Simulation summary

La on Hf's site next to S on O's site in monoclinic HfO2 in P21/c (charge +1, on the O site with 3 Hf at 2.04 to 2.14 Å) was studied in DFT-r2SCAN (remark: such values missed their lab check), where its initial-state O 1s core-level binding energy shift relative to the pristine crystal for an atom 3.2 Å from the defect center equals 0.37 eV, its initial-state O 1s core-level binding energy shift relative to the pristine crystal for an atom 3.3 Å from the defect center equals 0.19 eV, its initial-state O 1s core-level binding energy shift relative to the pristine crystal for an atom 3.8 Å from the defect center equals 0.40 eV, its initial-state O 1s BE shift vs. pristine bulk (one atom at 3.9 Å from the defect center, lower-valued of 2 distinct environments there) equals -0.10 eV, its O 1s BE(defective) − BE(pristine), initial state only, single atom, higher-valued of 2 kinds of site at 3.9 Å from the defect centre equals 0.01 eV and its initial-state O 1s core-level binding energy shift relative to the pristine crystal for an atom 4.1 Å from the defect center equals 0.23 eV.